First-principles data

crystal & space group & system & observed & method & remark & result \\
\hline
Cs2AuF & Pmmm & - & - & r²SCAN+rVV10 & - & change of the mean refractive index with pressure 46.94 10⁻³ per GPa; largest stress-optic coefficient 44.15 per TPa; largest acousto-optic figure of merit for longitudinal sound 141.2 10⁻¹⁵ s³/kg; largest Brillouin figure n⁷p²/ρv 481.2 10⁻⁹ m² s/kg \\
Li$_5$GaSn$_2$ & I$\bar{4}$2d & - & - & DFT (r2SCAN) & - & volume 17.7 Å³ per atom \\
BaO & P6$_3$/mmc & - & BaO (phase not stated): electron mass = 0.59 m_e (600 K, Hall mobility) & DFT (r2SCAN) & - & density-of-states mass of the electrons 0.43 mₑ; electron mass in the lightest direction 0.38 mₑ; electron mass in the heaviest direction 0.58 mₑ; electrons' distance to the next band at their edge 2.63 eV; density-of-states mass of the holes 3.87 mₑ; hole mass in the lightest direction 1.14 mₑ \\
YTiSi & P4/nmm & - & - & DFT (r2SCAN) & - & bulk modulus 94 GPa \\
Mg$_3$ZnTe$_4$ & I$\bar{4}$2m & - & - & r²SCAN+rVV10 & - & calculated band gap 2.68 eV \\
Na$_5$TaO$_5$ & C2/c & - & - & r²SCAN, averaged at 300 K & - & mean hole mass 10.43 mₑ \\
Cs$_3$SbBr$_6$ & Fm$\bar{3}$m & element: Sb & - & r²SCAN, calibrated & - & isomer shift of ¹²¹Sb -9.90 mm/s \\
AcTaSiO$_6$ & P312 & - & - & DFT (r2SCAN) & - & electronic permittivity 3.73; lowest optical vibration at Γ 100 cm⁻¹; highest vibration at Γ, with the longitudinal shift 794 cm⁻¹; mean frequency of the polar vibrations 132 cm⁻¹ \\
La$_3$Th & P4/mmm & - & - & DFT (r2SCAN) & - & formation energy 0.02 eV per atom \\
K4B3N3 & P321 & - & - & r²SCAN, from the optical spectrum & - & plasma energy of the free electrons 3.35 eV \\
β-TeO$_3$ & - & - & - & a calculation of effective masses (r²SCAN on HSE06's structure, without spin-orbit coupling) & or more & electrons' distance to the next band at their edge 5.00 eV; electrons' least distance to the next band, among the states near their edge 5.00 eV \\
BaCa2PtAu3 & Imm2 & - & - & isotropic Eliashberg theory in PBEsol & - & superconducting temperature by isotropic Eliashberg theory 0.0 K \\